compound & case & functional & remark & initial-state chemical shift of the O 1s binding energy from its mean in the defect-free film [eV] & O 1s binding energy shift in the initial-state approximation, relative to the same atom without the defect [eV] \\
\hline
a-InGaO (In:Ga = 1:1) & O atom (bonded to 2 In and 1 Ga; 3.42 Å from the defect) at an O vacancy (charge +2; the missing O was bonded to 2 In and 1 Ga; nearest metals In at 2.2 Å, In at 2.2 Å, Ga at 2.3 Å, Ga at 3.5 Å and Ga at 3.5 Å) & r²SCAN & not checked against measurements; a learned potential made the glass; without the cell's charged background, about 0.2 eV higher per unit of positive charge; with the core hole its sign may differ & -0.34 & -0.32 \\